Calculations on ScGaGeSiO7 [P1] with r²SCAN+D3(BJ)-ATM yield an electron band mass of 0.47 m0. With PBEsol+D3, we obtain for In3P2As [Imm2] an electron band mass of 0.03 m0. With DFT (PBE), we obtain for Ga2Al3As5 [R3m] (-1.5% biaxial strain in the (10-10) plane) an electron band mass of 0.07 m0. With DFT (PBE), we obtain for InScN2 [P3m1] an electron band mass of 0.20 m0. With DFT (PBE), we obtain for GaAlWO6 [P-421m] an electron band mass of 0.74 m0. Calculations on WMoS3Se [P3m1] with GFN1-xTB (tight binding) yield an electron band mass of 0.87 m0. Calculations on CdZn3SSe3 [R3m] with r2SCAN meta-GGA yield an electron band mass of 0.13 m0. With DFT-LDA, we obtain for InAl2B2N5 [R3m] an electron band mass of 0.52 m0. With DFT (PBEsol), we obtain for alpha-quartz SiO2 [P3_221] an electron band mass of 0.50 m0. In experiments on SiO2 (amorphous), the electron mass is 0.5 m_e (film, tunnelling effective mass, thermally grown thin oxide, Fowler-Nordheim tunnelling). With DFT (PBEsol), we obtain for GaB2N2P [P3m1] an electron band mass of 0.40 m0. Calculations on Li2BiAsF12 [P-1] (+1.6% biaxial strain in the (001) plane) with DFT (PBE) (remark: doubtful) yield an electron band mass of 2.01 m0. With DFT (PBE), we obtain for Ge2STe [Cm] ((100) in-plane biaxial strain of -1%) (remark: doubtful) an electron band mass of 0.19 m0. Calculations on Cs2AgInCl6 double perovskite [Fm-3m] (+4.5% biaxial strain in the (001) plane, other dimensions held) with DFT (PBE) yield an electron band mass of 0.39 m0. With DFT (PBE), we obtain for Ge3Sn3N8 [Pm] (uniaxial strain ε = -1% along [001]) an electron band mass of 0.15 m0. With DFT (PBEsol), we obtain for ZrGeO4 [P4/nbm] an electron band mass of 0.98 m0. Calculations on BaSrCdO3 [Imm2] with DFT (PBE) yield an electron band mass of 0.40 m0. Calculations on ScAsSe2Te [R3m] with PBE+D3(BJ) yield an electron band mass of 1.00 m0. With rev-vdW-DF2, we obtain for AlB3N4 [Pm] an electron band mass of 0.67 m0. Calculations on SnZrTi2O8 [Pmm2] with RPBE yield an electron band mass of 0.97 m0. Calculations on CaCO3 [Pnma] (+0.8% biaxial strain in the (001) plane) with r2SCAN meta-GGA yield an electron band mass of 1.34 m0. With DFT (PBEsol), we obtain for CdZn3Te4 [P3m1] (+2.4% biaxial strain in the (0001) plane, other dimensions held) an electron band mass of 0.07 m0. With r2SCAN meta-GGA, we obtain for Sb2O5 [P2_1/c] ((100) in-plane biaxial strain of +0.8%) an electron band mass of 0.24 m0. Calculations on HfZrS4 [Pc] (at the lattice parameters of HfTiS4) with SCAN yield an electron band mass of 0.57 m0. Calculations on Zn8S7Se [P3m1] with PBE+D3 yield an electron band mass of 0.18 m0.